DFT results

* Ba2Mg2As3 in C2/m, no. 12: r2SCAN+rVV10 shifted to the HSE06 gap calculated onset energy in excess of the band gap Eg 0.17 eV, lowest photon energy with direct absorption coefficient α_dir ≥ 10 μm⁻¹ 2.04 eV, α at 589 nm (direct transitions only) 12 per μm, photovoltaic efficiency limit of a 0.5 μm film from direct optical transitions 22.9 %
* NH4SmHP3O10 in P-1, no. 2: r2SCAN+rVV10 (remark: 4f levels left out) E_hull 0.0 meV atom⁻¹, density ρ 3.35 g/cc